Simulation summary

| compound | case | theory | remark | result |
|---|---|---|---|---|
| bare NiAl(110) | F atom (bonded to Si, and to Al of the surface) of intact adsorbed SiMe3F, coverage 1.08 per nm² | r2SCAN+rVV10 | - | F–Si bond length 1.67 Å; F(adsorbate)-Al(surface) bond distance 2.07 Å; vertical distance above the highest heavy atom of the adsorbate-free surface 2.2 Å |
| surface of dried amorphous SiO2, with exposed Si atoms under strain and 1.4 free OH per square nanometre | F atom (bonded to Si of the surface) of reacted SiF4 (split into F3Si (on O) and F (on Si)), θ = 0.69 nm⁻² | r2SCAN+rVV10 | one small patch, and a learned potential made the glass; the surface is metastable, as it has a lower form; other products may be lower | F(adsorbate)-Si(surface) bond distance 1.57 Å; vertical distance above the highest heavy atom of the adsorbate-free surface -0.1 Å |
| clean (-111) face of ZrO2 in the monoclinic phase | F atom (in F3Si; bonded to Si; one of 2 alike) of reacted SiF4 (split into F3Si (on O and Zr) and F (on Zr)), θ = 0.75 nm⁻² | r2SCAN+rVV10 | other products may be lower | F–Si bond length 1.56 Å; vertical distance above the highest heavy atom of the adsorbate-free surface 2.5 Å |
| Si0.5Ge0.5(100)-(2×1), with one H on each dimer atom | F atom (bonded to Si of the surface; one of 2 alike) of reacted SF6 (split into F4S (with no bond to the surface) and 2 × F (on Si)), coverage 0.82 per nm² | r2SCAN+rVV10 | one random arrangement of the alloy; other products may be lower | F(adsorbate)-Si(surface) bond distance 1.61 Å; vertical distance above the highest heavy atom of the adsorbate-free surface 0.5 Å |
| hafnon (HfSiO4) | (F_{O} + V_{Hf}) complex, charge state -3, Cs symmetry | r²SCAN | - | d(F–Si) at the defect 1.617 Å; net spin magnetic moment 0 μ_B |
| c-Si | (Se_{Si} + F_{i}) complex, C1-symmetric defect with net charge +1 | HSE06 at r2SCAN's lattice | - | d(F–Si) at the defect (64-atom host supercell, 1 k-point) 1.614 Å |
| 4H-SiC | F_{C} defect, 4H, q = -1, Cs symmetry | RPBE at r2SCAN's lattice | - | d(F–Si) at the defect 1.658 Å |
| clean C54-TiSi2(001) | F atom (bonded to Si; one of 2 alike) of intact adsorbed SiF4, θ = 0.64 nm⁻² | r2SCAN+rVV10 | the thin slab distorts; the surface is metastable, as it has a lower form; a bond of the surface opens | F–Si bond length 1.58 Å; vertical distance above the highest heavy atom of the adsorbate-free surface 3.3 Å |